Ca2Pd3Ge in R-3m, rhombohedral by PBEsol → density of states within about 0.4 eV of the Fermi level 0.363 states/eV per atom
SnSi3 in R-3m, rhombohedral by PBEsol → density of states within about 0.4 eV of the Fermi level 0.105 states/eV per atom
C15 TiCo2, Zr-for-Ti substitution (Zr_Ti), 1 out of 8 by WC → density of states within about 0.4 eV of the Fermi level 1.357 states/eV per atom
TaSi3C4 in P3m1, trigonal, neutral C interstitial (C_i), simulation box of 32 atoms by GFN1-xTB (tight binding) → density of states within about 0.4 eV of the Fermi level 0.276 states/eV per atom
W2CuAl5 in P4/mmm, tetragonal by rev-vdW-DF2 → density of states within about 0.4 eV of the Fermi level 0.160 states/eV per atom
Nb6AlIn in Pm-3, cubic, Ta-for-Nb substitution (Ta_Nb), Ta doping level: 16.7% by PBE+SOC → density of states within about 0.4 eV of the Fermi level 1.268 states/eV per atom
C15 YIr2 in Fd-3m, cubic, neutral Y vacancy defect (Vac_Y), simulation box of 24 atoms by LDA → density of states within about 0.4 eV of the Fermi level 0.795 states/eV per atom
W3Ge2Si4 in Fmm2 by LDA → density of states within about 0.4 eV of the Fermi level 0.178 states/eV per atom
TaW2N3 in P-6m2, hexagonal, neutral N vacancy defect (Vac_N) (next to 3 Ta and 3 W), simulation box of 24 atoms by PBE → density of states within about 0.4 eV of the Fermi level 0.392 states/eV per atom
Zr3Ta2C5 in C2/m, monoclinic, Ti-for-Zr substitution (Ti_Zr) (site 2 of 2), 1 out of 9 by r2SCAN (remark: doubtful) → density of states within about 0.4 eV of the Fermi level 0.259 states/eV per atom
TaNb3PN3 in Pm, monoclinic by WC (remark: doubtful: the average over energy may be far from the value at the Fermi level itself, and can even change the other way) → density of states within about 0.4 eV of the Fermi level 0.161 states/eV per atom
Ge in I41/amd, neutral F interstitial, under +1% of biaxial strain in the (001) plane, 32-atom cell by GFN1-xTB (tight binding) → density of states within about 0.4 eV of the Fermi level 0.122 states/eV per atom
HfNbZr2Ti2N6 in Pm, monoclinic, Sn-for-Zr substitution (Sn_Zr) (site 1 of 2), 1 out of 4 by PBEsol → density of states within about 0.4 eV of the Fermi level 0.398 states/eV per atom
GeSi3C3Sn in P3m1, trigonal by PBEsol → density of states within about 0.4 eV of the Fermi level 0.121 states/eV per atom
Pt2Bi3Sb in R-3, Al substituting for Sb, 1 in 4 by PBE → density of states within about 0.4 eV of the Fermi level 0.406 states/eV per atom
TaMo3S6Se2 in Pm by PBE (remark: doubtful) → density of states within about 0.4 eV of the Fermi level 0.252 states/eV per atom
Na5NiSO2 in P4/mmm, tetragonal by PBEsol (remark: doubtful) → density of states within about 0.4 eV of the Fermi level 0.315 states/eV per atom, spin polarisation near the Fermi level -98.84 %
InAlPSb in R3m, Sn substituting for P, 1 in 7 by PBEsol → density of states within about 0.4 eV of the Fermi level 0.128 states/eV per atom
AgCuSn in I4/mmm, tetragonal by PBE → density of states within about 0.4 eV of the Fermi level 0.348 states/eV per atom
W5Ge2Si8 in I4mm by TPSS → density of states within about 0.4 eV of the Fermi level 0.156 states/eV per atom
C11b Cr2Al by PBEsol → density of states within about 0.4 eV of the Fermi level 0.770 states/eV per atom
W3Ru3AlSi2 in P-62m, hexagonal by PBE → density of states within about 0.4 eV of the Fermi level 0.823 states/eV per atom
Co3NiSi8 in Fmmm, orthorhombic by PBEsol → density of states within about 0.4 eV of the Fermi level 0.275 states/eV per atom
TiMoS2Te2 in P3m1, trigonal, Bi-for-Ti substitution (Bi_Ti), 1 out of 4 by LDA → density of states within about 0.4 eV of the Fermi level 0.390 states/eV per atom
IrPtPd2Si4 in Pm, monoclinic by r2SCAN → density of states within about 0.4 eV of the Fermi level 0.218 states/eV per atom
Ti3VSi4 in Pmmm, orthorhombic by optB88-vdW → density of states within about 0.4 eV of the Fermi level 0.642 states/eV per atom
Zr5AgSb3 in P63/mcm, hexagonal, Hf-for-Zr substitution (Hf_Zr) (14-fold site), Hf doping level: 10% by MS2 → density of states within about 0.4 eV of the Fermi level 0.625 states/eV per atom
Ta2Si in I4/mcm, tetragonal, Sn-for-Si substitution (Sn_Si), Sn doping level: 12.5% by PBEsol → density of states within about 0.4 eV of the Fermi level 0.608 states/eV per atom
Ta in Im-3m, cubic by PBE → density of states within about 0.4 eV of the Fermi level 1.249 states/eV per atom
Hf3Nb5N8 in Pmm2, orthorhombic, C-for-N substitution (C_N) (site 2 of 4), 1 out of 16 by r2SCAN → density of states within about 0.4 eV of the Fermi level 0.307 states/eV per atom
WVS2Se2 in P3m1, trigonal, Nb-for-W substitution (Nb_W), 1 out of 4 by LDA → density of states within about 0.4 eV of the Fermi level 0.481 states/eV per atom, spin polarisation near the Fermi level -9.64 %, net spin moment of the cell 2.204 μB, largest spin moment on one atom 0.530 μB
ThTiB4 in Cmmm, orthorhombic, neutral Th vacancy defect (Vac_Th), simulation box of 24 atoms by r²SCAN+SOC → density of states within about 0.4 eV of the Fermi level 0.333 states/eV per atom